Q: What does HSE06 hybrid DFT give for Y substituting for Al paired with Zr substituting for Al in AlN (charge -1, spin 1, about Cs symmetry, nucleus: Al with 4 N at 1.88 to 1.90 Å, 5.41 Å from the atom with the most spin, mean of 2 alike) (remark: sensitive to the k-mesh; the isotropic part lacks core polarization)?
A: The principal ²⁷Al hyperfine coupling of smallest magnitude is 3.16 MHz, the intermediate-magnitude principal value of the ²⁷Al hyperfine tensor is 3.18 MHz and the largest-magnitude principal component of A(²⁷Al) is 3.99 MHz.

Q: What does HSE06 hybrid DFT give for N substituting for O paired with an Al vacancy in θ-Al2O3 (C2/m) (charge -2, spin 1, on the Al site with 4 O at a mean 1.77 Å and the O site with 3 Al at a mean 1.83 Å, about Cs symmetry, nucleus: Al with 5 O at 1.84 to 2.09 Å and 1 N at 1.93 Å, 1.93 Å from the atom with the most spin, mean of 2 alike) (remark: the isotropic part lacks core polarization)?
A: The principal ²⁷Al hyperfine coupling of smallest magnitude is -5.60 MHz, the intermediate-magnitude principal value of the ²⁷Al hyperfine tensor is -13.3 MHz and the largest-magnitude principal component of A(²⁷Al) is -13.8 MHz.

Task: estimate the HSE06 hybrid DFT result for Al substituting for Hf paired with Al substituting for Hf in HfO2 (Pca21) (charge -1, spin 1/2, about C1 symmetry, nucleus: Al with 5 O at 1.87 to 2.18 Å, part of the defect, 2.73 Å from the atom with the most spin) (remark: this charge is never the stable one; the electron may be partly the host's own; the isotropic part lacks core polarization).
Answer: principal ²⁷Al hyperfine coupling of smallest magnitude -3.52 MHz, intermediate-magnitude principal value of the ²⁷Al hyperfine tensor -5.23 MHz and largest-magnitude principal component of A(²⁷Al) -5.35 MHz